DFT results

The 24 In atoms in amorphous InGaZnO4 of low density (5.24 g/cm³) (defect-free, quenched sample 1) was studied in r2SCAN (remark: not checked against measurements; a learned potential made the glass), where its mean initial-state ΔE_B(In 1s) for the 18 sites with In–O coordination number 5 (zero at the mean of all In sites) equals -0.01 eV and its mean initial-state ΔE_B(In 1s) for the 4 sites with In–O coordination number 6 (zero at the mean of all In sites) equals -0.03 eV.
The 36 In atoms in amorphous In-Ga-Zn-O (In:Ga:Zn = 2:1:1) (defect-free, quenched sample 2) was studied in r2SCAN (remark: not checked against measurements; a learned potential made the glass), where its mean initial-state ΔE_B(In 1s) for the 16 sites with In–O coordination number 5 (zero at the mean of all In sites) equals 0.15 eV and its mean initial-state ΔE_B(In 1s) for the 18 sites with In–O coordination number 6 (zero at the mean of all In sites) equals -0.14 eV.